compound & space group & case & method & remark & E_seg per Ta atom (bulk → relaxed cleavage surface, negative values weaken cohesion) [eV] & relative change in relaxed W_sep vs. the pure crystal [%] \\
\hline
Ru & P63/mmc & cleavage through a sheet of Ta on Ru sites in the (0001) plane, 5.26 Ta per nm² or 1 per 3 primitive cells of the plane, neutral cell, cut between atomic planes 2.13 Å apart & PBEsol on rescaled r²SCAN geometries & the same calculation in r2SCAN missed its lab check & -0.36 & -5.0 \\
Rh & Fm-3m & cleavage through a sheet of Ta on Rh sites in the (111) plane, 4.0 Ta per nm² or 1 per 4 primitive cells of the plane, neutral cell, cut between atomic planes 2.19 Å apart & PBEsol on rescaled r²SCAN geometries & the same calculation in r2SCAN missed its lab check; may be of another magnetic state & 0.39 & 5.1 \\